At the mBEEF level, trigonal KHf2N3 in P-3m1, No. 164 shows a volume of 13.7 Å³/atom. According to mBJ, monoclinic Rb2SnMg2Te4 in C2/m, No. 12 has a calculated smallest direct gap of 1.728 eV. At the SevenNet-0 (machine-learned potential) level, triclinic Ge3Se4O2 in P1, No. 1 shows a transverse speed of sound in a polycrystal of 1.703 km/s and an elastic Debye temperature of 193.9 K. According to r²SCAN, rhombohedral CsRbSrS2O8 in R3m, No. 160 (remark: doubtful: two programs disagree under PBEsol) has a lattice constant c of 22.70 Å. At the r²SCAN level, orthorhombic TaIr2B4 in Immm, No. 71 (lattice fixed to that of TaCo2B4) (remark: without LO-TO splitting) shows a highest zone-center phonon of 965 cm-1. At the r²SCAN level, orthorhombic NaSrZnAs in Imm2, No. 44 shows a highest zone-centre vibration of the computed cell of 166.2 cm⁻¹. According to LDA, rhombohedral CsClF6 in R-3, No. 148 has a formation energy of -1.63 eV/atom. At the GGA-PBEsol level, InGa3AsBi3 in R3m shows a volume of 30.9 Å³/atom.